Task: estimate the r2SCAN meta-GGA result for N2 Ti1 Zr1 in #12 (-0.8% uniaxial strain along [010]).
Answer: maximum first-shell bond length around zirconium 2.289 Å and average transverse strain 0.201 %